Calculated properties

r2SCAN0 run on SrCaTi2O6 in Fm-3m (remark: doubtful: it includes the strain energy of another functional's geometry) finished: energy of mixing ΔE_mix (reference states: SrTiO3 and CaTiO3, both in space group Pm-3m) = 2.661 meV atom⁻¹